Computed values

crystal; system; theory; remark; result
P4/nmm NdSF(001) on Pbam PbZrO3(100); -; r²SCAN+rVV10 with HSE06 band edges; 4f levels left out; "hole barrier from NdSF into PbZrO3 -0.76 eV; electron barrier from PbZrO3 into NdSF -2.24 eV"
Bi(0001)/sinoite-type Si2N2O(110); -; r²SCAN+rVV10; this method failed its lab check; "ideal work of separation (W_sep) 0.55 J/m2; work of adhesion (capped at twice the metal surface energy) 0.55 J/m2; equilibrium wetting angle θ_eq 39 deg"
Co(0001)/C-terminated tungsten carbide-type WC(0001); -; r²SCAN+rVV10; this method failed its lab check; "ideal work of separation (W_sep) 6.01 J/m2; work of adhesion (capped at twice the metal surface energy) 5.10 J/m2; equilibrium wetting angle θ_eq 0 deg"
interstitial fluorine at the interface of Si0.75Ge0.25 grown on (110)-oriented silicon; 1.19×10¹⁴ cm⁻²; HSE; the alloy is an ordered stand-in; "solute segregation energy ΔE_seg referenced to a bulk-like site in Si -0.04 eV; energy of segregation to the interface from within Si0.75Ge0.25 -0.01 eV; impurity energy in bulk Si0.75Ge0.25 relative to bulk silicon -0.03 eV"
Bi(0001) on Ti-ended Ti2AlN(0001) (211 MAX structure); -; r²SCAN+rVV10; -; "ideal work of separation (W_sep) 1.71 J/m2; work of adhesion (capped at twice the metal surface energy) 0.62 J/m2; equilibrium wetting angle θ_eq 0 deg; metal–substrate distance 2.42 Å"
film of Ag2F(10-10) on rhombohedral BaTiO3(11-20); -; r²SCAN+rVV10; -; "shortest film–substrate distance 2.08 Å; interface dipole barrier -0.20 eV"
Nb4N5/AlN(0001) interface; -; r²SCAN with HSE06 band edges; this method failed its lab check; "electron barrier height 3.05 eV; hole barrier height 2.56 eV"
interface of Al0.5625Ga0.4375N with Al0.875Ga0.125N on AlN(0001); -; HSE06 + SOC; this method failed a lab check: barrier for holes; hole barrier from Al0.5625Ga0.4375N into Al0.875Ga0.125N 0.272 eV